DFT results

orthorhombic MgSnO$_2$ (space group Imma)
functional: SevenNet-0+D3(BJ) (machine-learned potential)
formation energy per atom: -1.83 eV per atom

tetragonal RuCr$_2$O$_6$ (space group P4$_2$/mnm)
functional: PBE+U
maximum local spin moment: 2.790 Bohr magnetons